DFT (LDA) run on cubic Al6CuRh in Fm-3m, cubic (remark: without LO-TO splitting) finished: highest zone-center phonon frequency = 410 cm-1